r2SCAN meta-GGA predicts that a substitutional calcium impurity at the hafnium site (CaHf) in m-HfO2 (M_tot = 0 μ_B at q = 0, M_tot = 1 μ_B at q = -1, metastable state at q = -1) (remark: one charge is never the lowest (negative U); the carrier changes its orbital on the way; one vibration describes it poorly; the host also self-traps holes; from an extrapolated curve; such barriers missed their lab check, and real ones can be far lower) has a ΔE_b for hole capture, q = -1 (classical, from potential energy curves along the configuration coordinate) of 0.93 eV and a Marcus barrier for hole capture in charge state -1 of 0.72 eV.